r2SCAN run on monoclinic HfO2 (space group P21/c), Lu on Hf's site next to Ti on Hf's site, charge -1 finished: net Bader charge of one oxygen atom located 0.7 Å from the centre of the defect = -1.21 e, net Bader charge of one oxygen atom located 2.3 Å from the centre of the defect = -1.26 e, net Bader charge of one oxygen atom located 2.4 Å from the centre of the defect = -1.25 e, net Bader charge of one oxygen atom located 2.5 Å from the centre of the defect = -1.37 e, net Bader charge of one oxygen atom located 2.9 Å from the centre of the defect = -1.31 e, O Bader charge averaged over 2 atoms located 3.0 Å from the center of the defect = -1.33 e